First-principles data

Compound  Space group  Case  measured  Method  Result
NbV₂Se₂  No. 139  -  -  r2SCAN+rVV10  crystal density 6.63 g/cm^3; atomisation energy per atom 5.02 eV atom⁻¹; DOS at EF 0.64 per eV per atom
CoZn2Si  P4/nmm  -  -  DFT-r2SCAN  crystal density 6.54 g/cm^3; energy above the convex hull of competing phases 174 meV per atom; atomisation energy per atom 3.15 eV atom⁻¹; DOS at EF 0.42 per eV per atom
SrSnO  No. 11  -  -  DFT-r2SCAN  crystal density 5.11 g/cm^3; energy above the convex hull of competing phases 62 meV per atom; atomisation energy per atom 4.55 eV atom⁻¹; DOS at EF 0.03 per eV per atom
Na₂CuO₂  No. 12  -  -  r2SCAN+U  crystal density 3.82 g/cm^3
Mg₂Al₄ZrSiN₈  No. 1  -  -  DFT-r2SCAN  crystal density 3.58 g/cm^3; atomisation energy per atom 5.64 eV atom⁻¹
Tl₂Mn₂(SO₄)₃  No. 198  -  density = 5.006 g/cm³ (langbeinite, X-ray density)  r2SCAN+U+rVV10  crystal density 5.13 g/cm^3; energy above the convex hull of competing phases -20 meV per atom
spinel cobalt chromite  No. 227  -  density = 5.14 g/cm³ (298 K)  r2SCAN+U  crystal density 5.18 g/cm^3; energy above the convex hull of competing phases -81 meV per atom
LiCuMgSnSe₄  No. 82  -  -  r2SCAN+rVV10  crystal density 4.51 g/cm^3; atomisation energy per atom 3.57 eV atom⁻¹
Ag₂GaAlS₄  No. 82  -  -  DFT-r2SCAN  crystal density 4.28 g/cm^3; energy above the convex hull of competing phases 1 meV per atom; atomisation energy per atom 3.77 eV atom⁻¹
Cs3SI  Pnma  -  -  DFT-r2SCAN  crystal density 3.69 g/cm^3; energy above the convex hull of competing phases 14 meV per atom; atomisation energy per atom 2.69 eV atom⁻¹
GeSe₂S  No. 2  -  -  DFT-r2SCAN  crystal density 3.78 g/cm^3; energy above the convex hull of competing phases 68 meV per atom; atomisation energy per atom 3.17 eV atom⁻¹
AuCr2SbO4  C2/m  -  -  r2SCAN+U+rVV10  crystal density 7.03 g/cm^3; energy above the convex hull of competing phases 233 meV per atom; DOS at EF 0.10 per eV per atom
ZnGaPO  Pna21  -  -  r2SCAN+rVV10  crystal density 4.92 g/cm^3; energy above the convex hull of competing phases 142 meV per atom; atomisation energy per atom 3.75 eV atom⁻¹
NaCdAs  P-62m  -  -  DFT-r2SCAN  crystal density 5.25 g/cm^3; energy above the convex hull of competing phases 51 meV per atom; atomisation energy per atom 2.13 eV atom⁻¹; DOS at EF 0.02 per eV per atom
NiSO3·5H2O  P1  -  -  r2SCAN+rVV10  crystal density 2.41 g/cm^3; energy above the convex hull of competing phases 49 meV per atom; atomisation energy per atom 3.82 eV atom⁻¹
Mo3BN5  P1  -  -  DFT-r2SCAN  crystal density 5.96 g/cm^3; energy above the convex hull of competing phases 84 meV per atom; atomisation energy per atom 5.88 eV atom⁻¹; DOS at EF 0.10 per eV per atom
Ca₄O₃  No. 25  -  -  DFT-r2SCAN  crystal density 2.82 g/cm^3; energy above the convex hull of competing phases 52 meV per atom; atomisation energy per atom 5.11 eV atom⁻¹; DOS at EF 0.10 per eV per atom
B17C5  C2  -  -  DFT-r2SCAN  crystal density 2.59 g/cm^3; energy above the convex hull of competing phases 26 meV per atom; atomisation energy per atom 6.61 eV atom⁻¹
Cr₂RuSb₆  No. 14  -  -  r2SCAN+rVV10  crystal density 7.76 g/cm^3; energy above the convex hull of competing phases 20 meV per atom; atomisation energy per atom 3.58 eV atom⁻¹; DOS at EF 0.07 per eV per atom
CaCoCrVSe₆  No. 8  -  -  DFT-r2SCAN  crystal density 4.89 g/cm^3; energy above the convex hull of competing phases 71 meV per atom; atomisation energy per atom 3.97 eV atom⁻¹; DOS at EF 0.38 per eV per atom
Bi₂IrO₆  No. 61  -  -  r2SCAN+rVV10  crystal density 10.35 g/cm^3; atomisation energy per atom 4.42 eV atom⁻¹; DOS at EF 0.18 per eV per atom
Cu2Ga  P21/m  no spin  -  DFT-r2SCAN  crystal density 8.72 g/cm^3; atomisation energy per atom 3.64 eV atom⁻¹; DOS at EF 0.265 per eV per atom
Au2Si3Bi  P-1  -  -  DFT-r2SCAN  crystal density 8.56 g/cm^3; energy above the convex hull of competing phases 52 meV per atom; atomisation energy per atom 3.81 eV atom⁻¹; DOS at EF 0.16 per eV per atom
Ti₂TaN₂  No. 139  -  -  DFT-r2SCAN  crystal density 8.86 g/cm^3; energy above the convex hull of competing phases 59 meV per atom; atomisation energy per atom 6.89 eV atom⁻¹; DOS at EF 0.70 per eV per atom